Computed values

Task: estimate the r²SCAN+rVV10 result for the reaction C8H11O3Si* + H2 → C8H12O3Si + H* at a full inhibitor layer of trimethoxy(phenyl)silane (bound by SiPh(OMe)3 + H* → SiC8H11O2* + CH4O; 1.8 per nm²) on a-Al2O3 with a surface OH coverage of 7.2 per nm² (1.11 nm² of surface per supercell) (remark: crowded by its periodic images; one patch of a glass that a learned potential made; the slab has a lower form).
Answer: q_B(reacting Al, TS) from Bader charge analysis 2.58 e and q_B(reacting O, TS) from Bader charge analysis -1.54 e